Calculated properties

1. amorphous HfO₂ surface with OH at an areal density of 6.7 nm⁻², surface Hf atom (bonded to 6 O, and to N of the adsorbate; 3.2 Å below the adsorbate-free surface's top heavy atom) beside intact adsorbed HNEt2, adsorbed at a surface density of 0.84 × 10¹⁴ per cm²: r²SCAN ΔSCF on r²SCAN+rVV10 geometries (remark: its lab check passed, but had no case like this; one small patch, and a learned potential made the glass; its calibration, in a metal, may not carry over; less sure for a transition metal in a compound) Hf 4f7/2 binding energy (referenced to the vacuum level of the adsorbate-free surface, calibrated to one measured line) 20.74 eV